formula & symmetry & theory & mean atomic volume [Å³/atom] \\
\hline
Mg3BiN & Pm-3m & DFT (r2SCAN) & 17 \\
ZnMnO$_2$ & Pmn2$_1$, orthorhombic & DFT (r2SCAN) & 12 \\
MgMo2N3 & P63/mmc & DFT (r2SCAN) & 10 \\
LiCuGa$_2$ & Fm$\bar{3}$m, cubic & r²SCAN+rVV10 & 14 \\
Mg$_5$Al$_6$O$_{14}$ & Pmma, orthorhombic & DFT (r2SCAN) & 9 \\
Fe$_3$AlTe$_2$ & P6$_3$/mmc, hexagonal & DFT (r2SCAN) & 21 \\
Zr$_3$TiNb$_2$N & Fd$\bar{3}$m, cubic & DFT (r2SCAN) & 18 \\
Fe$_2$AlSi$_3$ & P2$_1$/c, monoclinic & DFT (r2SCAN) & 13 \\